At the rev-vdW-DF2 level, the bond scission of adsorbed CH2CH that gives CH2* and CH* on Si-terminated C54-type TiSi2(111) shows a C-C distance in the transition state (breaking bond) of 2.20 Å, a magnitude of the transition state's imaginary frequency (rigid slab) of 219 cm-1, a net Bader charge on the adsorbate in the transition state of -2.32 e and a zero-point correction to the forward barrier of -0.07 eV.
At the rev-vdW-DF2 level, CH3C(ads) → CH3(ads) + C(ads) on Mo(110) shows a C-C distance in the transition state (breaking bond) of 2.05 Å, a magnitude of the transition state's imaginary frequency (rigid slab) of 451 cm-1, a net Bader charge on the adsorbate in the transition state of -1.29 e and a zero-point correction to the forward barrier of -0.09 eV.
According to rev-vdW-DF2, the CH3CC(O)CHC* fragmentation step giving CH3C* + CCHCO* on an Ru(0001) slab has a C-C distance in the transition state (breaking bond) of 1.92 Å, a magnitude of the transition state's imaginary frequency (rigid slab) of 286 cm-1, a net Bader charge on the adsorbate in the transition state of -1.02 e and a zero-point correction to the forward barrier of -0.07 eV.
At the rev-vdW-DF2 level, the CHCHCHCHC* fragmentation step giving CHCHCHC* + CH* on an Ir(111) slab shows a C-C distance in the transition state (breaking bond) of 1.88 Å, a magnitude of the transition state's imaginary frequency (rigid slab) of 410 cm-1, a net Bader charge on the adsorbate in the transition state of -0.63 e and a zero-point correction to the forward barrier of -0.09 eV.
According to rev-vdW-DF2, the CCCCC* → CCC* + C2* step on ruthenium/silicon-terminated CsCl-type RuSi(110) (remark: the surface itself rearranges) has a C-C distance in the transition state (breaking bond) of 2.14 Å, a magnitude of the transition state's imaginary frequency (rigid slab) of 341 cm-1, a net Bader charge on the adsorbate in the transition state of -3.65 e and a zero-point correction to the forward barrier of -0.04 eV.
At the rev-vdW-DF2 level, C2H6(a) → 2 CH3(a) over the Al/Rh-terminated RhAl(110) facet shows a C-C distance in the transition state (breaking bond) of 1.93 Å, a magnitude of the transition state's imaginary frequency (rigid slab) of 563 cm-1, a net Bader charge on the adsorbate in the transition state of -0.12 e and a zero-point correction to the forward barrier of -0.15 eV.
At the rev-vdW-DF2 level, the reaction CCHCCHC* → CCHC* + CHC* on Co(0001) (remark: the barrier may be too low, as DFT didn't follow the whole path) shows a C-C distance in the transition state (breaking bond) of 2.08 Å, a magnitude of the transition state's imaginary frequency (rigid slab) of 70 cm-1, a net Bader charge on the adsorbate in the transition state of -1.54 e and a zero-point correction to the forward barrier of -0.08 eV.
At the rev-vdW-DF2 level, the breakup of surface-bound CCCCC into adsorbed CCCC and a C adatom on the Si-terminated (011) face of PtSi (unit cell edges b < a < c) (remark: a much lower path may exist) shows a C-C distance in the transition state (breaking bond) of 1.95 Å, a magnitude of the transition state's imaginary frequency (rigid slab) of 381 cm-1, a net Bader charge on the adsorbate in the transition state of -2.86 e and a zero-point correction to the forward barrier of -0.07 eV.
At the rev-vdW-DF2 level, CH2CN* → CH2* + CN* over Ni-terminated δ-Ni2Si (100) (b < a < c) shows a C-C distance in the transition state (breaking bond) of 1.87 Å, a magnitude of the transition state's imaginary frequency (rigid slab) of 375 cm-1, a net Bader charge on the adsorbate in the transition state of -1.07 e and a zero-point correction to the forward barrier of -0.05 eV.
At the rev-vdW-DF2 level, the reaction CCHCHCCHC* → CHCCHCHC* + C* on Rh(111) precovered with 4.0 CO per nm² (1.01 nm² surface supercell) shows a C-C distance in the transition state (breaking bond) of 2.13 Å, a magnitude of the transition state's imaginary frequency (rigid slab) of 314 cm-1, a net Bader charge on the adsorbate in the transition state of -0.57 e and a zero-point correction to the forward barrier of -0.06 eV.
According to rev-vdW-DF2, the reaction CHC* → CH* + C* on Al-terminated γ-TiAl(110) has a C-C distance in the transition state (breaking bond) of 2.08 Å, a magnitude of the transition state's imaginary frequency (rigid slab) of 423 cm-1, a net Bader charge on the adsorbate in the transition state of -3.33 e and a zero-point correction to the forward barrier of -0.07 eV.
According to rev-vdW-DF2, C2H2* → 2 CH* on Si-terminated TaSi2(10-12) has a C-C distance in the transition state (breaking bond) of 1.79 Å, a magnitude of the transition state's imaginary frequency (rigid slab) of 404 cm-1, a net Bader charge on the adsorbate in the transition state of -2.14 e and a zero-point correction to the forward barrier of -0.10 eV.
According to rev-vdW-DF2, the reaction cyclo[C(CHC)CCHCHCH]* → cyclo[CCCHCHCH]* + CHC* on Al-terminated RuAl(100) has a C-C distance in the transition state (breaking bond) of 2.10 Å, a magnitude of the transition state's imaginary frequency (rigid slab) of 301 cm-1, a net Bader charge on the adsorbate in the transition state of -3.21 e and a zero-point correction to the forward barrier of -0.09 eV.
According to rev-vdW-DF2, the elementary step CH2CCC* → CH2C* + C2* on CoSi(100) with mixed Co/Si termination has a C-C distance in the transition state (breaking bond) of 2.05 Å, a magnitude of the transition state's imaginary frequency (rigid slab) of 410 cm-1, a net Bader charge on the adsorbate in the transition state of -2.72 e and a zero-point correction to the forward barrier of -0.07 eV.
At the rev-vdW-DF2 level, the dissociation of adsorbed CHCHCCHCH into adsorbed CHCHC and C2H2 on the Si-terminated NiSi2(111) surface shows a C-C distance in the transition state (breaking bond) of 2.21 Å, a magnitude of the transition state's imaginary frequency (rigid slab) of 322 cm-1, a net Bader charge on the adsorbate in the transition state of -2.87 e and a zero-point correction to the forward barrier of -0.09 eV.
At the rev-vdW-DF2 level, the ring-to-chain isomerization of adsorbed C6 on Al-terminated Al3Ta(110) (chain-C6: a chain of bare carbon atoms, ring-C6: a ring of bare carbon atoms) (remark: the surface itself rearranges) shows a C-C distance in the transition state (breaking bond) of 2.10 Å, a magnitude of the transition state's imaginary frequency (rigid slab) of 233 cm-1 and a zero-point correction to the forward barrier of -0.13 eV.
At the rev-vdW-DF2 level, the reaction cyclo[CCCHCHCH]* → CCHCHCHC* on Mo/Si-terminated tetragonal MoSi2(110) (remark: a much lower path may exist) shows a C-C distance in the transition state (breaking bond) of 1.95 Å, a magnitude of the transition state's imaginary frequency (rigid slab) of 277 cm-1, a net Bader charge on the adsorbate in the transition state of -1.58 e and a zero-point correction to the forward barrier of -0.13 eV.
At the rev-vdW-DF2 level, the reaction chain-C6* → CCCC* + C2* on Ni/Si-terminated NiSi(111) (chain-C6: a chain of bare carbon atoms) (remark: the saddle has no imaginary mode on a rigid slab; the barrier may be too low, as DFT didn't follow the whole path) shows a C-C distance in the transition state (breaking bond) of 2.31 Å, a net Bader charge on the adsorbate in the transition state of -4.84 e and a zero-point correction to the forward barrier of -0.09 eV.
According to rev-vdW-DF2, CHCHCHC* dissociation to CHCHC* and CH* on the Si termination of ZrSi2(021) (c < a < b setting) has a C-C distance in the transition state (breaking bond) of 2.25 Å, a magnitude of the transition state's imaginary frequency (rigid slab) of 314 cm-1, a net Bader charge on the adsorbate in the transition state of -3.30 e and a zero-point correction to the forward barrier of -0.09 eV.
According to rev-vdW-DF2, the CHCCHCHC* fragmentation step giving CCHCHC* + CH* on an W(110) slab has a C-C distance in the transition state (breaking bond) of 2.03 Å, a magnitude of the transition state's imaginary frequency (rigid slab) of 416 cm-1, a net Bader charge on the adsorbate in the transition state of -2.55 e and a zero-point correction to the forward barrier of -0.10 eV.
At the rev-vdW-DF2 level, chain-C6(ad) → CCCC(ad) + C2(ad) on the Al termination of Al3Ti(110) (chain-C6: a chain of bare carbon atoms) shows a C-C distance in the transition state (breaking bond) of 2.13 Å, a magnitude of the transition state's imaginary frequency (rigid slab) of 284 cm-1, a net Bader charge on the adsorbate in the transition state of -6.57 e and a zero-point correction to the forward barrier of -0.05 eV.
According to rev-vdW-DF2, CCCC* → 2 C2* on Si-terminated Mo3Si(110) has a C-C distance in the transition state (breaking bond) of 2.08 Å, a magnitude of the transition state's imaginary frequency (rigid slab) of 431 cm-1, a net Bader charge on the adsorbate in the transition state of -3.60 e and a zero-point correction to the forward barrier of -0.06 eV.